Sc4NbCo5 (P4/mmm), (110) surface, 8.7 Å film; r²SCAN; net spin moment 0.24 Bohr magnetons per atom
EuPd$_3$, (111) surface slab, roughly 7 angstroms thick; GGA-PBEsol; net spin moment 1.60 Bohr magnetons per atom
tetragonal MgMnPd$_6$ (I4mm), (100) face, 9.7 Å thin film; HSE; net spin moment 0.72 Bohr magnetons per atom
VPt4S3Se7 (Cm), sheet, 1 layer; rVV10; net spin moment 0.07 Bohr magnetons per atom
orthorhombic Mn$_2$IrRh$_2$PtAlGa (I2$_1$2$_1$2$_1$); GGA-PBEsol; net spin moment 1.11 Bohr magnetons per atom
tetragonal NbVMn$_2$ (P4/mmm), (110) face, 8.3 Å thin film; vdW-DF2 (remark: doubtful: the run may have ended in a false, metastable or unconverged electronic or spin state); net spin moment 0.02 Bohr magnetons per atom
MnCuGa (P-62m); vdW-DF-cx; net spin moment 1.05 Bohr magnetons per atom
triclinic Co$_2$Pt$_3$NiCuAu (P$\bar{1}$); r²SCAN; net spin moment 0.68 Bohr magnetons per atom
quaternary Heusler TiFeCoSn, (110) face, 4.2 Å thin film; DFT-LDA; net spin moment 0.13 Bohr magnetons per atom
tetragonal Pu$_2$Ni$_2$Sn (P4/mbm), (100) face, 3.5 Å thin film; HISS (remark: not the ground state); net spin moment 2.10 Bohr magnetons per atom
TaCo5Al4 (P4/mmm), (101) surface, 8.2 Å film; mBEEF; net spin moment 0.44 Bohr magnetons per atom
orthorhombic ZrMnGe (Pnma), (010) face, 7.4 Å thin film; GGA-PBEsol; net spin moment 0.70 Bohr magnetons per atom
triclinic VO$_2$ (vanadium(IV) oxide) (P$\bar{1}$), (100) face, 9.2 Å thin film; HSEsol; net spin moment 0.33 Bohr magnetons per atom
cubic BaSrCrNbO$_6$ (F$\bar{4}$3m); r2SCAN-L (remark: not the ground state); net spin moment 0.30 Bohr magnetons per atom
Co4Ni3 (P63/m), (0001) surface, 7.9 Å film; HSE; net spin moment 1.49 Bohr magnetons per atom
orthorhombic Mn$_2$Pt$_5$Zn (Pbam); GGA-PBEsol; net spin moment 1.06 Bohr magnetons per atom